First-principles data

| Formula | Space group | Case | Functional | Remark | Result |
|---|---|---|---|---|---|
| diamond cubic Si | Fd-3m | interstitial H next to interstitial O, charge 0, spin 1/2, about Cs symmetry, nucleus: Si with 1 H at 1.72 Å and 3 Si at 2.32 Å, with the most spin | r2SCAN on HSE06 geometries | this charge is never the stable one; probably depends on the cell's size | ∫(ρ↑ − ρ↓) dV over the atom's Voronoi cell 0.198 electrons |
| low quartz (SiO₂) | - | fluorine interstitial adjacent to a substitutional arsenic impurity at the silicon site, charge -1, spin 1/2, about C1 symmetry, nucleus: Si with 4 O at 1.59 to 1.63 Å, 3.04 Å from the atom with the most spin | HSE | this charge is never the stable one | ∫(ρ↑ − ρ↓) dV over the atom's Voronoi cell 0.001 electrons; atomic s spin population ρs (PAW sphere) -0.001 electrons; p-projected spin magnetization within the atom's PAW sphere -0.001 electrons; d-orbital spin population in the atom's PAW sphere 0.002 electrons |